Task: estimate the optB88-vdW//rev-vdW-DF2 result for H loss from SiH3CH3* to give SiH2CH3* and H* on the Si-terminated (110) facet of Mo3Si already carrying 17.7 F adatoms per nm² (periodic surface cell of 1.35 square nanometres) (remark: the same calculation in rev-vdW-DF2 missed its lab check on clean surfaces' barriers; the surface itself rearranges; the layer rearranges into a higher form than its reference, and a lower one may exist; an adsorbed state may be short-lived).
Answer: reverse activation barrier from the separately adsorbed products 1.18 eV

Task: estimate the RPBE//rev-vdW-DF2 result for H split-off from the Ru(C6H6)(chd) adsorbate, leaving Ru(cyclo[CCHCHCHCHCH])(chd)* and H*, on Ru(0001) precoated with 2.5 CN per square nanometre (1.59 nm² cell, chd: 1,3-cyclohexadiene) (remark: an adsorbate's ring lies on the surface, and has nearly left its metal).
Answer: reverse activation barrier from the separately adsorbed products 2.55 eV

Task: estimate the RPBE//rev-vdW-DF2 result for the reaction CH3CH2OH* → CH3CH2O* + H* on Mo(110) precovered with 2.3 acac per nm² (1.75 nm² cell, acac: acetylacetonate) (remark: the layer has a lower arrangement that the search missed; the barrier may be too high, as the path starts above the reactants' lowest state).
Answer: reverse activation barrier from the separately adsorbed products 1.82 eV